Calculated properties

## cubic BaVO3, -3% uniaxial strain along [111]
DFT (LDA) results
remark: doubtful
magnetic moment per atom: 0.0 μB/atom

## Co2CuAl (P4/mmm, #123)
rev-vdW-DF2 results
magnetic moment per atom: 0.5 μB/atom